compound & space group & case & theory & remark & ¹¹⁹Sn isotropic hyperfine parameter [MHz] & ¹¹⁹Sn dipolar hyperfine coupling T (A∥ = a$_{iso}$ + 2T) [MHz] \\
\hline
rutile SnO$_{2}$ & P4$_{2}$/mnm & (Ga$_{Sn}$–V$_{O}$) defect complex, charge +2, spin 1/2, about Cs symmetry, nucleus: Sn with 6 O at 2.04 to 2.08 Å, 4.7 Å from the atom with the most spin & r²SCAN on HSE06 geometries & the isotropic part lacks core polarization & 15.6 & 0.38 \\